| formula | space group | case | theory | remark | substitution energy [eV] |
|---|---|---|---|---|---|
| Au2 Nb1 | P6/mmm, hexagonal | gallium atom occupying a niobium lattice site, substitution level 1/9 | PBEsol+D3(BJ)+SOC | doubtful | 1.3 |
| Hf1 Mo1 Si6 Ti1 | P2, monoclinic | tantalum atom occupying a titanium lattice site, substitution level 1/4 | HSE | - | 0.1 |